- zinc-blende indium phosphide, manganese interstitial, in the growth that favours it most: r2SCAN+rVV10 with HSE06 band edges (remark: further charges may be stable) formation energy with Fermi level at valence band top (charge +2) -0.18 eV, formation energy with Fermi level at valence band top (charge +1) 1.18 eV
- PtSiSb in Pbca, orthorhombic, electron carriers: r2SCAN + spin-orbit coupling (remark: The undoped crystal's own electrons and holes change the coefficient by 10 μV/K or more up to 10¹⁸ per cm³ at 300 K, up to 10²⁰ at 600 K and up to 10²⁰ at 900 K, and the second set's often at heavier doping and lower temperature too. Those values, of which some even have their sign reversed, hang on the gap, and on giving electrons and holes the same relaxation time. HSE06 gives these bands a gap of 0.40 eV) Seebeck coefficient at 600 K (doping 1e+19 per cm³) 2 μV/K
- In3IrCa3Ge2 in P-62m, hexagonal: r2SCAN field gradient Vzz (Ir) 6.54 ×10²¹ V/m², field gradient's asymmetry (Ir) 0.00
- WTa in P4/nmm, tetragonal: r2SCAN permittivity at 633 nm (ε1) -0.21
- Fe2SrP4 in I4/mmm, tetragonal: r2SCAN + spin-orbit coupling orbital moments (spins along [0 0.02 1], Fe) 0.019 μB, orbital moments (spins along a, Fe) 0.006 μB
- In2SrN2 in P63/mmc, hexagonal: r2SCAN + spin-orbit coupling (remark: The undoped crystal's own electrons and holes change the coefficient by 10 μV/K or more up to 10¹⁹ per cm³ at 900 K, and the second set's often at heavier doping and lower temperature too. Those values hang on the gap, and on giving electrons and holes the same relaxation time. r2SCAN usually makes a gap too narrow. HSE06 gives these bands a gap of 1.12 eV) undoped Seebeck coefficient with scattering by density of states (300 K) -1024 μV/K
- Co11TiY in Imm2, orthorhombic: r2SCAN + spin-orbit coupling orbital moments (spins along c, Y) -0.021 μB, orbital moments (spins along c, Ti) -0.024 μB, orbital moments (spins along a, Y) -0.018 μB, orbital moments (spins along a, Ti) -0.025 μB
- monoclinic zirconia in P21/c, monoclinic, carbon dopant on a zirconium site: r2SCAN with HSE06 band edges (remark: further charges may be stable) emission width at 300 K (hole capture at charge -2) 1.00 eV
- TiMg4N4 in P-1, triclinic, niobium dopant on a titanium site: r2SCAN with HSE06 band edges (remark: further charges may be stable) transition level above valence band (+1/0) 2.74 eV, transition level below conduction band (+1/0) 0.04 eV
- Rb2Sr2C3O9 in I213, cubic: r2SCAN rms displacement along one axis at 298 K (Rb) 0.136 Å, rms displacement along one axis at 298 K (Sr) 0.102 Å, rms displacement along one axis at 298 K (C) 0.103 Å, rms displacement along one axis at 298 K (O) 0.138 Å
- La–Si–O glass (18.2 at.% La, 18.2 at.% Si and 63.6 at.% O), copper interstitial, mean over sites: HSE06 (remark: this method failed its lab check; a learned potential made the glass) transition level above valence band (+2/+1) 1.94 eV, transition level below conduction band (+2/+1) 3.89 eV, transition level above valence band (+1/0) 4.90 eV, transition level below conduction band (+1/0) 0.94 eV, transition level above valence band (0/-1) 4.04 eV, transition level below conduction band (0/-1) 1.79 eV
- MnBaC in P4/nmm, tetragonal: r2SCAN+rVV10 mean Bader charge (Ba) 0.74 e, mean Bader charge (Mn) 0.85 e, mean Bader charge (C) -1.59 e
- V2Li2SeS3 in P3m1, trigonal: r2SCAN formation energy -1.27 eV per atom
- LaY2Mg3RhIr2 in Amm2: r2SCAN field gradient Vzz (Ir) 15.3 ×10²¹ V/m², field gradient's asymmetry (Ir) 0.78, quadrupole coupling size (Ir) 302 MHz, highest NQR line (Ir) 166 MHz
- Pt2Pd6Mo in C2/m, monoclinic: r2SCAN field gradient Vzz (Pt) -8.77 ×10²¹ V/m², field gradient's asymmetry (Pt) 0.37
- ZnCu2SiTe2Se2 in C2, monoclinic: GW (G₀W₀@r2SCAN) calculated band gap 1.41 eV